First-principles data

Compound & Symmetry & Case & Theory & Result \\
\hline
monoclinic Co2 Sc3 Si4 & C2/m & (010) slab, 7.8 Å film & vdW-DF3-opt2 & calculated bandgap energy 0.0 eV \\
trigonal Cl6 Mn2 Pb1 & P-31m & - & PBEsol & Voigt–Reuss–Hill shear modulus 13.72 GPa; Hill-averaged Young's modulus 36.86 GPa; elastic tensor component C$_{11}$ 63.05 GPa; elastic tensor component C$_{12}$ 34.09 GPa; elastic tensor component C$_{13}$ 30.22 GPa; elastic tensor component C$_{33}$ 45.08 GPa \\